Computed values

compound & space group & system & theory & remark & average electron effective mass [m0] \\
\hline
cubic Rb$_{2}$ZrI$_{6}$ & Fm$\bar{3}$m, cubic & - & DFT (PBEsol) & doubtful & 0.91 \\
monoclinic Ca$_{2}$Sn$_{4}$Se$_{3}$S$_{3}$ & P2/c, monoclinic & m/n superlattice, m = 2, n = 2 & HSE06 hybrid DFT & - & 0.21 \\
KAlSb & C2/m & - & r2SCAN meta-GGA & - & 0.34 \\
Sr4BiSbBr2 & P21/m & 2 + 2 superlattice & mBEEF & - & 0.29 \\